{"formula": "gaseous Mg(OEt)2⁻", "case": "doublet, anion of: diethoxomagnesium", "xc": "ωB97X-D3(BJ)", "Mg–O distance (center to ligand) [Å]": 1.876, "oxygen–magnesium–oxygen angle [°]": 119}